First-principles data

TaF5* dissociation into TaF4* and F* on Al-terminated Al3Ta(110) with 2.9 preadsorbed I atoms per nm², in-plane cell area 1.4 nm² by rev-vdW-DF2 -> length of the breaking Ta-F bond in the transition state 2.40 Å, ν‡ (magnitude of the imaginary frequency, fixed slab) 65 cm⁻¹, net Bader charge of the adsorbate at the transition state -2.30 e, zero-point vibrational energy correction to the forward reaction barrier -0.01 eV